Calculated properties

The (0001) facet of Mn3Sn (space group P63/mmc) (8.5 Å thin film) was studied in GGA-PBE, where its work function Φ equals 4.40 eV.